{"compound": "chd* → cyclo[CH₂CHCHCHCHCH]* + H* on Mo(110) with 2.9 (CH₃)₃CN nm⁻² preadsorbed", "system": "1.75 nm² cell, chd: 1,3-cyclohexadiene", "method": "RPBE//rev-vdW-DF2", "remark": "any barrier to entering the layer is left out", "transition-state energy relative to the gas-phase reactant [eV]": 1.70}
{"compound": "elementary step H₂O₂_ad → 2 OH_ad on Ir(111) with a Cl precoverage of 7.8 × 10¹⁴ atoms/cm²", "system": "1.03 nm² of surface per periodic cell", "method": "optB88-vdW//rev-vdW-DF2", "remark": "the same calculation in rev-vdW-DF2 missed its lab check on clean surfaces' barriers; the saddle has no imaginary mode on a rigid slab; the layer rearranges into a higher form than its reference, and a lower one may exist; the search may have missed a lower arrangement of the layer; any barrier to entering the layer is left out; the saddle is mainly another motion than the bond's breaking", "transition-state energy relative to the gas-phase reactant [eV]": -0.51}
{"compound": "(CH₃)₂NNH₂* → CH₃N(CH₂)NH₂* + H* on Ru(0001) precovered with 5.9 Cl/nm²", "system": "1.02 nm² of surface per periodic cell", "method": "RPBE//rev-vdW-DF2", "remark": "any barrier to entering the layer is left out", "transition-state energy relative to the gas-phase reactant [eV]": 0.72}
{"compound": "HCOOH* → CHOH* + O* on Cp-precovered Rh(211) (1.7 Cp/nm²)", "system": "1.78 nm² of surface per periodic cell", "method": "RPBE//rev-vdW-DF2", "remark": "the barrier may be too high, as the path starts above the reactants' lowest state; the search may have missed a lower arrangement of the layer; any barrier to entering the layer is left out", "transition-state energy relative to the gas-phase reactant [eV]": 1.29}